{"formula": "ordered Hf0.5Zr0.5O2", "sg": "Pc", "case": "Ga-vacancy pair (Ga_Hf–v_O), 2Hf+1Zr-coordinated O site (mean 2.11 Å), net spin polarization 1 μB in the -2 charge state and 0 μB in the -3 charge state", "xc": "hybrid DFT (HSE06)", "remark": "it has rearranged away from the named sites; the host also self-traps holes; such energies were too low in their lab check", "vertical PL energy, valence band hole captured by the defect at q = -3 [eV]": 4.31}
{"formula": "monoclinic ZrO2", "case": "Pt-for-Zr substitution (Pt_Zr), spin magnetic moments of 1 and 0 μB in charge states +1 and 0, respectively", "xc": "DD-r2SCAN", "remark": "such values missed their lab check", "vertical photoluminescence energy for electron capture at charge +1 [eV]": 3.72, "E_abs for electron photoemission to the conduction band from q = 0 (vertical) [eV]": 5.70}